Calculated properties

With r2SCAN with spin-orbit coupling, we obtain for rhombohedral ordered Hg0.2Cd0.8S [R3m] a valence-band-edge spin splitting calculated with r²SCAN of 5 meV, a linear spin-splitting coefficient at the valence band maximum (r2SCAN) of 0.34 eV Å, a proportion of Rashba-type spin texture at the VB edge calculated with r²SCAN of 0.00 %, a r²SCAN spin-splitting energy ΔE at the CBM of 0.000 meV and a coefficient of the k-linear term in the conduction-band-edge spin splitting calculated with r2SCAN of 0.11 eV Å.
Calculations on Tl2GeTe5 [P4/mbm] with HSE06 yield a calculated VBM–CBM gap of 0.2 eV. As measured, it has a band gap of 0.17 eV (Seebeck curve shape).